## rubidium yttrium hafnium oxide RbYHf2O6 (P2_1/c, no. 14)
first-order quasi-harmonic phonons in HSE06 (with r2SCAN's k-mesh correction) results
fraction of the positive expansion contribution compensated by NTE modes (mode Grüneisen parameter γ_i < 0) at 300 K, calculated with HSE06: 0.00 %